4H-SiC(0001) with one H per top Si atom, after an uptake of 6.1 HF nm⁻², 0.98 nm² cell
functional: rev-vdW-DF2//r²SCAN+rVV10
remark: a rebuilt layer, which a real surface needn't reach; on the hexagonally stacked one of this polytype's two terraces; r2SCAN+rVV10 missed its lab check on level shifts
vacuum-level shift ΔE_vac from the unmodified surface, with the slab-interior potential as reference: 0.58 eV

reaction Ru(tmm)(CO)* → Ru(tmm)* + CO* on Al/Ru-terminated RuAl(110), tmm: trimethylenemethane
functional: rev-vdW-DF2
Ru–C distance in the transition state, breaking bond: 2.86 angstrom
TS imaginary mode frequency with a frozen slab (absolute value): 59 1/cm
q_Bader(ads) at the TS: -1.21 e
E_ZPE(TS) − E_ZPE(IS): -0.01 eV

gaseous Al(OH)(Me-amd)2, name: bis(N,N'-dimethylacetamidinato)(hydroxo)aluminium
functional: binary-encounter-Bethe (BEB) theory on G0W0 levels//ωB97X-D3(BJ)
remark: not checked against measurements
total cross section for ionization by electron impact at 50 eV: 34.9 Å²
total cross section for ionization by electron impact at 70 eV: 37.0 Å²
total cross section for ionization by electron impact at 100 eV: 36.1 Å²
total cross section for ionization by electron impact at 200 eV: 28.7 Å²
total cross section for ionization by electron impact at 500 eV: 16.9 Å²
total cross section for ionization by electron impact at 1000 eV: 10.2 Å²

bare amorphous InGaZnO4, C atom (bonded to 3 H and C; one of 3 alike) of intact adsorbed dicobalt hexacarbonyl tert-butylacetylene, coverage 0.86 per nm²
functional: HSE06 ΔSCF on r²SCAN+rVV10 geometries
remark: not checked against measurements; one small patch, and a learned potential made the glass
core-level C 1s binding-energy shift (relative to C bonded to 3 H and C in gaseous CCTBA): -0.13 eV

pristine β-Si₃N₄(0001), band of the antisymmetric deformation of CH3 bonded to two Si (mixed with the antisymmetric deformation of CH3 bonded to N; the higher in wavenumber of 2 such; one mode per cell) at the reacting site after the step SiMe3(NMe2) → SiMe3* + NMe2*, 1.5 nm² cell
functional: r²SCAN+rVV10
remark: not checked against measurements; the product may have lower forms
I_IR per cell (E ⊥ surface): 0.0 km/mol

SiHCl₃* → SiCl₃* + H* on Si-terminated RhSi(011) (MnP type, b < a < c) with 7.6 Cl nm⁻² preadsorbed, 1.58 nm² cell
functional: r²SCAN+rVV10//rev-vdW-DF2
remark: the same calculation in rev-vdW-DF2 missed its lab check on clean surfaces' barriers; the layer rearranges into a higher form than its reference, and a lower one may exist; it binds differently on the clean surface
transition-state destabilization relative to the clean surface, both energies referenced to the gas (positive = less stable): 1.13 eV

isolated Mg adatom on the bare GaAs(110) surface
functional: r²SCAN+rVV10
remark: this method missed its lab check on barriers; a lower route may have been missed
adatom migration barrier for hopping in the second most favorable direction: 1.233 eV

amorphous Al2SiO5, reaction Si-O + HCl → Si-Cl + H-O of one molecule with one Si-O bond, at one 1.61 Å bond picked as typical, with the attacked Si bonded to 4 O, and the leaving O to 2 Si at an angle of 144° to the bond
functional: rev-vdW-DF2 on r²SCAN+rVV10 geometries
remark: barely checked against measurements; a learned potential made the glass; other bonds change too; probably about 0.2 eV too low, to judge by coupled cluster on molecules; the search is unsure in glasses with a metal; includes the molecule's move from another atom, where it may react more easily
energy barrier relative to the most stable pre-reaction complex at the bond: 2.48 eV

amorphous oxide with a metal composition of In:Ga:Zn = 4:1:1, O atom (bonded to 3 In and 1 Zn; 3.54 Å from the defect) at interstitial H (charge -1; as H on metal; nearest metals In at 1.8 Å, In at 2.1 Å, Zn at 3.0 Å, In at 3.1 Å and In at 3.4 Å)
functional: LAK on r²SCAN geometries
remark: such values missed their lab check; a learned potential made the glass; usually not the lowest form at this charge
nuclear quadrupole coupling constant C_Q of ¹⁷O: -1.23 MHz

rutile tin dioxide (P4₂/mnm), Al_Sn-Ga_Sn, charge -1, spin 1/2, about Cs symmetry, nucleus: Ga with 6 O at 1.95 to 2.23 Å, part of the defect, 2.23 Å from the atom with the most spin
functional: HSE06
C_Q(⁶⁹Ga): 15.0 MHz
quadrupolar asymmetry parameter η_Q: 0.62
Voronoi spin population of the atom: -0.006 electrons
l = 0 projected spin population in the atom's PAW sphere: -0.002 electrons
atomic p spin population ρ_p (PAW sphere): -0.004 electrons
d contribution to the site's PAW-sphere spin magnetisation: -0.001 electrons

B-doped In₂O₃ (Ia-3, 9.5×10²⁰ cm⁻³, 3.12% of In sites substituted), periodic array of neutral dopants, site beside 6 O, at the undoped r2SCAN lattice, site symmetry 1, no spin-orbit coupling
functional: LAK on r²SCAN geometries
remark: not checked against measurements; another form is close in energy, and other methods may prefer it
relative conduction band velocity at E_F assuming one electron per dopant (doped over undoped, with the dopant-array band-folding correction): 0.97
spectral weight of the unfolded conduction band at the level corresponding to one electron per dopant: 92 %
site-projected CB weight on B (at the filling level for 1 electron/dopant): 0.3 %
replaced-atom character of the undoped conduction band at the energy corresponding to a filling of one electron per dopant: 1.7 %

dissociation of adsorbed CH₄ into CH₃* and H* on the Al/Sc-terminated (111) surface of Al₃Sc at a CH₃ precoverage of 8.6 nm⁻², 1.16 nm² cell
functional: rev-vdW-DF2
remark: this method missed its lab check on clean surfaces' barriers
activation energy (E_a) relative to the adsorbed reactant state: 2.02 eV
activation energy of the reverse reaction from the separately adsorbed products: 1.14 eV
transition-state energy relative to the gas-phase reactant: 1.86 eV
transition-state destabilization relative to the clean surface, both energies referenced to the gas (positive = less stable): 0.67 eV